Q: What does r2SCAN+rVV10 give for trisilylamine adsorbed on hydroxylated bixbyite Y2O3(111), with 3.1 bridging OH per nm² (molecular adsorption, coverage 0.52 nm⁻²)?
A: The shortest bond length between an N atom of the adsorbate and an Y atom of the surface is 2.86 Å, the shortest bond length between an H atom of the adsorbate and an Y atom of the surface is 2.32 Å, the shortest bond length between an Si atom of the adsorbate and an O atom of the surface is 1.75 Å, the largest Δr(Si–H) upon adsorption is 0.100 Å and the largest Δr(Si–N) upon adsorption is 0.062 Å.